According to SCAN, Ga2Al2As3P [Fmm2] (remark: doubtful: it includes the strain energy of another functional's geometry) has an energy of formation of -0.51 eV per atom.
According to SCAN+rVV10, AlCTaZr [P-3m1] has an energy of formation of -0.63 eV per atom.
At the HSE level, B2 AlMo shows an energy of formation of 0.19 eV per atom.
At the BEEF-vdW level, BIn3N2P2 [P-4m2] shows an energy of formation of 0.12 eV per atom.
According to PET-MAD-S 1.6 (machine-learned potential), BaNa2P2 [I4/mmm] has an energy of formation of -0.83 eV per atom.
At the r²SCAN level, Bi5Se12Ti2 [C2/m] shows an energy of formation of -0.59 eV per atom.
At the HSE level, HNZn2 [R-3m] (remark: doubtful: it includes the strain energy of another functional's geometry) shows an energy of formation of 0.34 eV per atom.
At the AM05 level, AuC2Rb [P42/mmc] shows an energy of formation of 0.24 eV per atom.
According to r²SCAN, Au5Mo [Cmmm] (remark: not the ground state) has an energy of formation of 0.23 eV per atom.
According to GGA-PBEsol, AlCuLaZn2 [Imm2] has an energy of formation of -0.33 eV per atom.
According to r²SCAN, Ba4GeS7SeSn [P1] has an energy of formation of -1.69 eV per atom.
Experimentally, KN3 (I4/mcm) has a formation enthalpy of -1.4 kJ/mol, or -0.00363 eV/atom (298 K). At the DFT-LDA level, potassium azide [R-3m] shows an energy of formation of -0.37 eV per atom.
According to DFT-LDA, Hf2O6PbSr [Imm2] (remark: doubtful: it includes the strain energy of another functional's geometry) has an energy of formation of -3.33 eV per atom.
According to PET-MAD-S 1.6 (machine-learned potential), NbVN2 [P-6] has an energy of formation of -1.33 eV per atom.
At the HSE level, Cs6SSeTe2 [P3] (remark: doubtful: it includes the strain energy of another functional's geometry) shows an energy of formation of -1.11 eV per atom.
At the MACE-MPA-0+D3(BJ) (machine-learned potential) level, LuO4S3Sc3 [Amm2] shows an energy of formation of -2.97 eV per atom.
At the optPBE-vdW level, GaGeSb [R-3m] shows an energy of formation of -0.03 eV per atom.
At the r²SCAN level, MgGa2Se4 [P-42m] shows an energy of formation of -0.92 eV per atom.
According to r²SCAN, Ga4NP3 [P3m1] has an energy of formation of -0.35 eV per atom.
According to DFT-LDA, HfZr3Br8 [R3m] (remark: doubtful: it includes the strain energy of another functional's geometry) has an energy of formation of -1.67 eV per atom.
At the r²SCAN+rVV10 level, KScMnCl6 [P312] shows an energy of formation of -2.21 eV per atom.
At the r²SCAN level, C2Ta2V [R-3m] shows an energy of formation of -0.67 eV per atom.
At the BEEF-vdW level, Al5P3Sb2 [R3m] shows an energy of formation of -0.37 eV per atom.
According to HSE, RbSnInBr4Cl2 [C2] has an energy of formation of -1.25 eV per atom.